Crystal & Symmetry & System & Theory & Remark & Result & lab value \\
\hline
intermetallic WAg2Ni2 & C2/m & - & r2SCAN & - & longest W–X distance (X = first-shell neighbor) 3.034 angstrom & - \\
Sc2Au4Cd3 & P-3m1 & - & r2SCAN & - & mass density 11.68 g cm⁻³; mean NN distance 2.857 angstrom; a 4.720 angstrom; cell length c 8.948 angstrom; mean distance between the scandium site and the 14 closest atoms 3.110 angstrom & - \\
Fr3RbAg4 & Pmmm & - & PBEsol & - & N(E) within ~0.2 eV of EF 0.063 states/eV per atom; Hill-averaged shear modulus GH 6.00 GPa; aggregate Young's modulus Y (VRH) 15.11 GPa; Voigt-Reuss-Hill Poisson ratio ν_VRH 0.259; speed of sound (longitudinal, polycrystalline) 1.730 km/s; polycrystalline transverse sound velocity 0.987 km/s & - \\
cubic Laves phase Al2La & - & - & SevenNet-l3i5 (machine-learned potential) & - & bulk modulus 64 GPa & bulk modulus 69 GPa \\
indium telluride (In5Te6) & C2/m & - & LDA & - & ΔEf -0.3 eV atom⁻¹ & - \\
barium cobalt chromium oxide (Ba2CoCrO5) & Ima2 & - & r2SCAN & - & maximum site-projected spin moment 2.520 Bohr magnetons & - \\
intermetallic CrRu2MgZn & Pmmn & (100) biaxial strain, ε = +1.5% & r2SCAN & - & a 2.913 angstrom; lattice parameter b 16.43 angstrom; cell length c 5.947 angstrom; mass density 8.025 g cm⁻³; mean NN distance 2.578 angstrom; minimum distance from Cr to its nearest neighbors 2.508 angstrom & - \\
B6PBi3Sb2 & P3m1 & - & PBEsol & - & ΔEf 0.6 eV atom⁻¹ & - \\
scandium indium sulfide (ScInS2) & R3m & pressure: 2 GPa & vdW-DF2 & - & volume 24 Å3/atom & - \\
Ca2Si3O8 & C2/m & -1% biaxial strain in the (001) plane & PBEsol & - & strong-absorption onset (α = 10 μm⁻¹) 6.260 eV; power reflection coefficient at 589 nm 9.122 %; real refractive index (589 nm) 1.865; extinction coefficient at 589 nm 0.000; real refractive index (193 nm) 2.210; extinction coefficient at 193 nm 0.171 & - \\
Pt4Cu3Ag2 & Imm2 & - & PBEsol & - & ΔEf 0.0 eV atom⁻¹ & - \\
calcium zirconium oxide (Ca2Zr3O8) & C2/m & - & PBEsol & - & volume 14 Å3/atom & - \\
intermetallic CoCu5Ni2 & I4/mmm & - & WC & - & magnetic moment per atom 0.2 μB/atom & - \\
intermetallic Co4AgRu5 & P4/mmm & +2% uniaxial deformation along [100] & PBEsol & - & cell length c 18.29 angstrom; mass density 11.26 g cm⁻³; mean NN distance 2.523 angstrom; minimum distance from Ag to its nearest neighbors 2.588 angstrom; longest Ag–X distance (X = first-shell neighbor) 2.865 angstrom; mean ε_trans -0.606 % & - \\
intermetallic Y3ScIn4 & Im-3m & at the lattice parameters of Y3ScAl4 & r2SCAN-L & - & calculated band gap Eg 0.0 eV & - \\
MgGeN2 & R-3m & - & HSE06 & - & minimum optical phonon frequency ω_min at the Γ point (imaginary modes negative) 221.5 cm^-1 & - \\
CO2 & Cmce & pressure: 0.5 GPa & SOGGA11 & - & electron effective mass 1.81 m_e & - \\
lithium tin iodide (Li2SnI4) & P-1 & P-1 configuration & HSE12 & doubtful: it includes the strain energy of another functional's geometry & relative energy vs. C2/m ordering -1.309 meV per atom & - \\
β-acetonitrile (C2H3N) & - & pressure: 3 GPa & r2SCAN+D3(BJ) & - & harmonic mean of the directional hole effective masses 1.379 m_e & - \\
lanthanum silver selenide (LaAg5Se4) & C2/m & (100) biaxial strain, ε = -0.8% & r2SCAN & - & volume 24 Å3/atom & - \\
intermetallic WNi7 & P-6m2 & - & rVV10 & doubtful: it includes the strain energy of another functional's geometry & ΔEf 0.0 eV atom⁻¹ & - \\
scandium palladium silicide (ScPd6Si2) & P-62m & - & HSE06 & - & volume 15 Å3/atom & - \\
intermetallic Ni3Co4Ga & P4/mmm & - & MACE-MPA-0 (machine-learned potential) & - & Hill-averaged shear modulus GH 85.03 GPa; aggregate Young's modulus Y (VRH) 221.9 GPa; elastic tensor component C11 276.0 GPa; elastic tensor component C12 172.3 GPa; elastic tensor component C13 149.1 GPa; elastic tensor component C33 227.9 GPa & - \\
Ni4Ag3 & I4/mmm & - & r2SCAN & - & elastic tensor component C13 128.0 GPa; elastic tensor component C33 162.5 GPa; elastic tensor component C44 68.77 GPa; maximum site-projected spin moment 0.719 Bohr magnetons; Voigt-Reuss-Hill Poisson ratio ν_VRH 0.349; speed of sound (longitudinal, polycrystalline) 4.606 km/s & - \\